{"compound": "C2H8Cl2N4Te2Zn", "space_group": "P-1", "method": "r²SCAN+D3(BJ)", "computed E_g^dir [eV]": 3.090}
{"compound": "rhombohedral Mg₂HfGeO₆", "space_group": "R3", "system": "+3.6% [0001] uniaxial strain", "method": "MN12-SX", "computed E_g^dir [eV]": 5.718}
{"compound": "rock-salt LaN", "space_group": "Fm-3m", "system": "at 3 GPa", "method": "DFT-r2SCAN", "remark": "doubtful: the gap is so narrow that the bands may be crossed or inverted", "computed E_g^dir [eV]": 0.080}
{"compound": "n-butane (C₄H₁₀)", "system": "at 4 GPa", "method": "HSE06+D3", "computed E_g^dir [eV]": 9.188}
{"compound": "monoclinic Cd₅Pb₃S₇Te", "space_group": "Cm", "method": "DFT-HSE06", "computed E_g^dir [eV]": 2.612, "median ħω of optical transitions [eV]": 5.662}
{"compound": "monoclinic GeH₂Br₂", "space_group": "C2/c", "method": "evGW0@r²SCAN", "computed E_g^dir [eV]": 7.393}
{"compound": "tetragonal GeS₂", "space_group": "P4₂/nmc", "system": "at 2 GPa", "method": "mTASK", "computed E_g^dir [eV]": 2.856}
{"compound": "orthorhombic ZnSiO₃", "space_group": "Ibam", "system": "+1% [001] uniaxial strain", "method": "DFT-HSE06", "computed E_g^dir [eV]": 5.548}